{"formula": "antiferroelectric lead zirconate", "case": "Ru atom occupying a Zr lattice site (Ru(Zr))", "xc": "HSE06 hybrid DFT", "closest ruthenium–oxygen distance, charge state 0 [Å]": 1.92, "off-center displacement of Ru (charge state 0) [Å]": 0.09, "closest ruthenium–oxygen distance, charge state -1 [Å]": 2.05, "off-center displacement of Ru (charge state -1) [Å]": 0.09, "closest ruthenium–oxygen distance, charge state -2 [Å]": 2.12, "off-center displacement of Ru (charge state -2) [Å]": 0.09}
{"formula": "C-type Dy₂O₃", "case": "Ru at the Dy position, 8a site, CN = 6 (O), d_avg = 2.28 Å", "xc": "DD-RSH-CAM", "closest ruthenium–oxygen distance, charge state +4 [Å]": 1.84, "off-center displacement of Ru (charge state +4) [Å]": 0.23, "closest ruthenium–oxygen distance, charge state +3 [Å]": 1.86, "off-center displacement of Ru (charge state +3) [Å]": 0.12, "closest ruthenium–oxygen distance, charge state +2 [Å]": 1.96, "off-center displacement of Ru (charge state +2) [Å]": 0.00}